Computed values

With r2SCAN meta-GGA, we obtain for a neutral vanadium-site vacancy (v_V) in Cr2MoVO6 [R3] (40-atom cell) a density of states within about 0.4 eV of the Fermi energy of 0.239 states/eV per atom, a spin polarisation near the Fermi level of -99.27 %, a total spin magnetic moment of the cell of 8.998 μB and a maximum local spin moment of 2.687 μB.
With r2SCAN meta-GGA, we obtain for HfZrGe2O8 [Pm] an a of 4.603 angstrom, a b of 3.082 angstrom and a lattice parameter c of 9.302 angstrom.
With DFT (PBEsol), we obtain for Pt2PdGe4(10-11) [R-3m] (10.2 Å film) a work function of 4.7 eV.
With HSEsol, we obtain for a sheet of AgCoCl3 a calculated maximum bandgap in the neighbourhood of the Fermi energy of 3.213 eV, a calculated occupied-unoccupied gap of 3.213 eV and a maximum local spin moment of 2.635 μB.
Calculations on the (101) surface of FeIr3Ga2 [P4/mmm] (8.5 Å film) with optB88-vdW yield a work function of 4.4 eV.
With r²SCAN+rVV10, we obtain for Mo2WPt6CuNi2 [Cmmm] a formation energy of -0.2 eV atom⁻¹.
Calculations on a film with its surfaces parallel to the (001) planes of La2Rh2Zn (about 12 Å thick (on the ordered crystal's own axes)) with DFT-LDA yield a work function of 3.8 eV.
Calculations on VCr3 [Cmcm] with DFT-LDA yield a density of states within about 0.2 eV of the Fermi energy of 0.569 states/eV per atom.
Calculations on the (110) surface of NpTe [Fm-3m] (4.3 Å film) with DFT (PBEsol) yield a γ_surf of 0.9 J m⁻².
With DFT (PBEsol), we obtain for MgHg2SSe2(010) [Cmc21] (10.9 Å film) a conduction band minimum below the vacuum level of 4.7 eV.
Calculations on YWN3(010) [Ama2] (7.2 Å film) with vdW-DF-C09 yield an ionisation energy of 4.6 eV.
With r2SCAN meta-GGA, we obtain for RuSbAs(110) [P21/c] (12.4 Å film) a γ_surf of 1.5 J m⁻².